{"compound": "initially clean buckled-dimer Si(100)-p(2×2) with 10.2 Cl atoms added per nm²", "system": "one impact of a neutral 15 eV Ar atom, normal incidence aimed 1.55 Å from one Cl and 1.81 Å from another, these lying 0.7 Å and 1.9 Å below the top respectively, slab at 0 K", "method": "RPBE on r2SCAN geometries", "remark": "not checked against measurements; one trajectory, not a mean", "post-impact energy of the relaxed slab and all species leaving it, kinetic energy excluded, with respect to the original slab and the isolated projectile [eV]": 1.75}